Simulation summary

We ran PBEsol on HSE06 geometries on a defect pair of an Al-on-Y substitution and a Ge-on-Y substitution (Al_Y–Ge_Y) in cubic Y₂O₃ (charge 0, spin 1/2, on the Y site with 6 O at a mean 2.28 Å and the Y site with 6 O at a mean 2.28 Å, about C1 symmetry, nucleus: Y with 6 O at 2.25 to 2.37 Å, 3.79 Å from the atom with the most spin) (remark: this charge is never the stable one; the isotropic part lacks core polarization) and found that its isotropic ⁸⁹Y hyperfine coupling a is -8.78 MHz and its axial ⁸⁹Y hyperfine coupling b (A∥ = a + 2b) is -0.88 MHz.